α-gallium oxide, La dopant on a Ga site (LaGa) | DD-RSH-CAM (remark: this charge state isn't settled) | shortest La–O bond length, q = +3: 2.22 Å | La displacement from the ideal lattice site, charge state +3: 0.61 Å